{"compound": "cubic BaTiO3", "space_group": "Pm-3m", "method": "optB86b-vdW", "lattice constant a [Å]": 3.993, "experiment": "a = 4.009 Å (cubic perovskite, above 125 C)"}
{"compound": "rock-salt TiN", "space_group": "Fm-3m", "method": "AM05", "remark": "the same as without the splitting, since it is a metal in AM05", "highest phonon at Γ with LO-TO splitting [cm⁻¹]": 537}
{"compound": "MnGeAs2", "space_group": "I-42d", "method": "r2SCANh", "formation energy [eV per atom]": -0.2}
{"compound": "copper(II) aluminate", "space_group": "#227", "method": "r2SCAN+U", "spin moment of Cu [μB]": 0.75}